Computed values

BaMgAu2Zn in I-4m2
functional: DFT (PBEsol)
density of states within about 0.2 eV of the Fermi level: 0.431 states/eV per atom
shear modulus (Hill average): 19.57 GPa
Young's modulus (Hill average): 52.85 GPa
elastic constant C11: 78.08 GPa
elastic constant C12: 45.58 GPa
elastic constant C13: 50.71 GPa

beta-mercuric sulfide, Pt at the Hg position, 1 out of 16
functional: DFT (r2SCAN)
net spin moment of the cell: 2.074 μB
largest spin moment on one atom: 0.808 μB

BeZnS2 in Cm, (11-20) surface, 3.6 Å film
functional: DFT (PBEsol)
surface energy: 0.43 J/m2

La2Bi2O4TeSe in Pm, #6
functional: PBEsol+D3(BJ)
remark: doubtful: it includes the strain energy of another functional's geometry
energy of formation: -1.99 eV/atom

La3RuIn, thin film exposing the (10-10) face, film thickness ~13 Å, plane indexed on the ordered lattice, Lu replacing the outermost La atoms
functional: DFT (r2SCAN)
density of states within about 0.2 eV of the Fermi level: 0.720 states/eV per atom

MgAuZn2 in I-4m2, #119, (1 0 0)-oriented surface, 12.2 Å slab
functional: HSEsol+SOC
calculated band gap: 0.00 eV

Sc4RuInGa2 in R-3m, #166, Hf at the Sc position (14-fold site), 1 out of 16
functional: WC
density of states within about 0.4 eV of the Fermi level: 0.500 states/eV per atom

Ba2PtZn2 in C2/m, #12, Pd at the Pt position, 1 out of 6
functional: DFT (r2SCAN)
density of states within about 0.4 eV of the Fermi level: 0.625 states/eV per atom